Computed values

Task: estimate the r2SCAN ΔSCF on r2SCAN+rVV10 geometries result for an O atom (in O3; bonded to O, and to Si of the surface) of reacted O3 (turned into CH3O3 (with CH3 from the slab, on Si)) on amorphous SiO2 with 2.1 OSiMe3 and 2.1 OH per nm² (coverage 0.69 per nm²) (remark: its lab check passed, but had no case like this; one small patch, and a learned potential made the glass; the surface is metastable, as it has a lower form; other products may be lower).
Answer: BE(O 1s) relative to E_vac of the surface prior to adsorption (single-line experimental calibration) 537.51 eV, O 1s BE shift from the substrate signal -0.07 eV, initial-state O 1s chemical shift referenced to the substrate signal 0.43 eV and core-hole screening contribution to the O 1s BE shift relative to the substrate signal -0.50 eV

Q: What does r2SCAN on HSE06 geometries give for a Si–Al defect pair (Si_Hf–Al_Hf) in monoclinic hafnium oxide (charge 0, spin 1/2, about C1 symmetry, nucleus: O with 1 Si at 1.66 Å and 2 Hf at 2.19 to 2.71 Å, 2.13 Å from the atom with the most spin) (remark: a lower, rearranged state exists)?
A: The ¹⁷O nuclear quadrupole coupling e²Qq/h is 5.60 MHz and the ∫(ρ↑ − ρ↓) dV over the atom's Voronoi cell is 0.359 electrons.

Task: estimate the HSE06 hybrid DFT result for Au on Si's site next to interstitial Li in diamond cubic Si [Fd-3m] (charge -1, spin 1/2, about C1 symmetry, nucleus: Si with 3 Si at 2.34 to 2.37 Å, 1 Au at 2.44 Å and 1 Li at 2.71 Å, with the most spin).
Answer: ∫(ρ↑ − ρ↓) dV over the atom's Voronoi cell 0.251 electrons, local s-channel spin population (PAW-sphere projection) 0.021 electrons and l = 1 component of the spin population in the atom's PAW sphere 0.095 electrons

Q: What does r2SCAN on HSE06 geometries give for a vacancy–N defect pair (V_Al–N_O) in theta-alumina (charge -1, spin 1/2, on the Al site with 4 O at a mean 1.77 Å and the O site with 3 Al at a mean 1.79 Å, about C1 symmetry, nucleus: N with 1 O at 1.35 Å and 2 Al at 1.89 to 2.02 Å, part of the defect and with the most spin) (remark: this charge is never the stable one; in a test radical the isotropic part was over 25% off the all-electron value)?
A: The ¹⁴N isotropic hyperfine coupling constant is 38.5 MHz and the nitrogen-14 anisotropic hyperfine parameter (A∥ − a)/2 is 31.5 MHz.

Q: What does RPBE give for a 2-atom Sb cluster on TiN(111), with a full layer of F in the places of the next N (lowest form found, unreacted with the surface) (remark: the same calculation in r2SCAN+rVV10 missed its lab check; rests on an intact structure that is metastable against reacting with the surface; a cluster changed between flat and heaped in this method; an idealized termination)?
A: The E_b/n relative to isolated adatoms (positive = attractive) is 1.42 eV and the adatom detachment energy (one atom, final state an isolated adatom) is 2.85 eV.

Task: estimate the RPBE//rev-vdW-DF2 result for the reaction cyclo[C(CHCH3)CHCHCHCH]* + O* → cyclo[C(CHCH2)CHCHCHCH]* + OH* on Rh(100) (remark: a lower path, on which other bonds change too, may exist).
Answer: barrier height from the separately adsorbed reactants 0.95 eV